First-principles data

CaScPt2 in P4/mmm | r2SCAN meta-GGA | mean atomic volume 19.3 Å3/atom